Computed values

When CaMgZn (Cmcm, no. 63) is calculated with DFT (r2SCAN), the unscreened Drude ħω_p is 5.38 eV, the lowest unscreened intraband plasma energy over electric-field directions is 4.86 eV, the lowest plasmon frequency is 10.83 eV, the plasmonic quality factor −ε1/ε2 at 633 nm is 1.3, the total solar absorptance of an opaque surface is 24 % and the light transmittance τv of a 10 nm layer is 35 %.

We ran DFT (r2SCAN) on Zr4CO (Pnc2, no. 30) and found that its unscreened Drude ħω_p is 2.22 eV, its lowest unscreened intraband plasma energy over electric-field directions is 1.91 eV, its lowest plasmon frequency is 16.58 eV, its total solar absorptance of an opaque surface is 48 %, its light transmittance τv of a 10 nm layer is 30 % and its width of the hyperbolic region is 0.00 eV.

When VPt5P (P4/mmm) is calculated with DFT (r2SCAN), the unscreened Drude ħω_p is 3.41 eV, the lowest unscreened intraband plasma energy over electric-field directions is 3.09 eV, the lowest plasmon frequency is 22.45 eV, the total solar absorptance of an opaque surface is 43 %, the light transmittance τv of a 10 nm layer is 14 % and the width of the hyperbolic region is 0.00 eV.

When LaNi2Cu (R-3m, no. 166) is calculated with DFT (r2SCAN), the unscreened Drude ħω_p is 4.70 eV, the lowest unscreened intraband plasma energy over electric-field directions is 2.95 eV, the lowest plasmon frequency is 8.34 eV, the plasmonic quality factor −ε1/ε2 at 633 nm is 0.14, the total solar absorptance of an opaque surface is 40 % and the light transmittance τv of a 10 nm layer is 26 %.

When AuZn2Sn (Cm, no. 8) is calculated with DFT (r2SCAN), the unscreened Drude ħω_p is 7.22 eV, the lowest unscreened intraband plasma energy over electric-field directions is 6.64 eV, the lowest plasmon frequency is 11.83 eV, the plasmonic quality factor −ε1/ε2 at 633 nm is 0.80, the total solar absorptance of an opaque surface is 24 % and the light transmittance τv of a 10 nm layer is 18 %.

When orthorhombic chrome carbide is calculated with DFT (r2SCAN), the unscreened Drude ħω_p is 2.48 eV, the lowest unscreened intraband plasma energy over electric-field directions is 1.28 eV, the lowest plasmon frequency is 12.13 eV, the total solar absorptance of an opaque surface is 42 %, the light transmittance τv of a 10 nm layer is 15 % and the width of the hyperbolic region is 0.00 eV.

When YCuBN (P4/nmm, no. 129) is calculated with DFT (r2SCAN), the unscreened Drude ħω_p is 5.17 eV, the lowest unscreened intraband plasma energy over electric-field directions is 3.79 eV, the lowest plasmon frequency is 15.60 eV, the plasmonic quality factor −ε1/ε2 at 633 nm is 0.75, the total solar absorptance of an opaque surface is 42 % and the light transmittance τv of a 10 nm layer is 62 %.

When Sr6PdAu5 (Cmmm, no. 65) is calculated with DFT (r2SCAN), the unscreened Drude ħω_p is 5.34 eV, the lowest unscreened intraband plasma energy over electric-field directions is 5.27 eV, the lowest plasmon frequency is 6.95 eV, the plasmonic quality factor −ε1/ε2 at 633 nm is 0.18, the total solar absorptance of an opaque surface is 41 % and the light transmittance τv of a 10 nm layer is 45 %.

We ran DFT (r2SCAN) on ordered Zr0.5Ti0.5Cu (P4/mmm, no. 123) and found that its unscreened Drude ħω_p is 3.97 eV, its lowest unscreened intraband plasma energy over electric-field directions is 3.03 eV, its lowest plasmon frequency is 14.61 eV, its plasmonic quality factor −ε1/ε2 at 633 nm is 0.13, its total solar absorptance of an opaque surface is 42 % and its light transmittance τv of a 10 nm layer is 31 %.

When Ir2CrGe (I4/mmm, no. 139) is calculated with DFT (r2SCAN), the unscreened Drude ħω_p is 2.67 eV, the lowest unscreened intraband plasma energy over electric-field directions is 2.46 eV, the lowest plasmon frequency is 23.10 eV, the total solar absorptance of an opaque surface is 43 %, the light transmittance τv of a 10 nm layer is 12 % and the width of the hyperbolic region is 0.00 eV.

We ran DFT (r2SCAN) on Ti2GaC MAX phase and found that its unscreened Drude ħω_p is 3.89 eV, its lowest unscreened intraband plasma energy over electric-field directions is 1.95 eV, its lowest plasmon frequency is 16.62 eV, its total solar absorptance of an opaque surface is 48 %, its light transmittance τv of a 10 nm layer is 23 % and its width of the hyperbolic region is 0.00 eV.

When YNiRu2B (P4/mmm, no. 123) is calculated with DFT (r2SCAN), the unscreened Drude ħω_p is 4.13 eV, the lowest unscreened intraband plasma energy over electric-field directions is 2.92 eV, the lowest plasmon frequency is 7.63 eV, the total solar absorptance of an opaque surface is 45 %, the light transmittance τv of a 10 nm layer is 22 % and the width of the hyperbolic region is 0.00 eV.

When La2RhAuGa (P2_1/m, no. 11) is calculated with DFT (r2SCAN), the unscreened Drude ħω_p is 2.97 eV, the lowest unscreened intraband plasma energy over electric-field directions is 2.46 eV, the lowest plasmon frequency is 12.48 eV, the plasmonic quality factor −ε1/ε2 at 633 nm is 0.03, the total solar absorptance of an opaque surface is 43 % and the light transmittance τv of a 10 nm layer is 27 %.

We ran DFT (r2SCAN) on TaNb6Pd (I4/mmm, no. 139) and found that its unscreened Drude ħω_p is 4.76 eV, its lowest unscreened intraband plasma energy over electric-field directions is 3.85 eV, its lowest plasmon frequency is 12.14 eV, its plasmonic quality factor −ε1/ε2 at 633 nm is 0.48, its total solar absorptance of an opaque surface is 29 % and its light transmittance τv of a 10 nm layer is 15 %.

We ran DFT (r2SCAN) on LaPd4B (P6/mmm, no. 191) and found that its unscreened Drude ħω_p is 3.73 eV, its lowest unscreened intraband plasma energy over electric-field directions is 2.39 eV, its lowest plasmon frequency is 21.65 eV, its total solar absorptance of an opaque surface is 42 %, its light transmittance τv of a 10 nm layer is 21 % and its width of the hyperbolic region is 0.00 eV.

When HfZrMoNi (F-43m) is calculated with DFT (r2SCAN), the unscreened Drude ħω_p is 3.61 eV, the lowest plasmon frequency is 11.13 eV, the plasmonic quality factor −ε1/ε2 at 633 nm is 0.24, the total solar absorptance of an opaque surface is 37 %, the light transmittance τv of a 10 nm layer is 23 % and the ⟨ε2^inter⟩ (800–2500 nm) is 65.